PBEsol run on Sn2GeSi (R3m), (11-20) surface, 6.4 Å film, hydrogen-capped finished: distance between the film's outermost nuclei other than H = 4.555 Å, shortest distance between two atoms other than H = 2.414 Å
r²SCAN run on ordered Si0.5Sn0.5 (0 1 0) surface (Imm2), hydrogen-terminated film, 11.1 Å thick finished: distance between the film's outermost nuclei other than H = 8.465 Å, shortest distance between two atoms other than H = 2.370 Å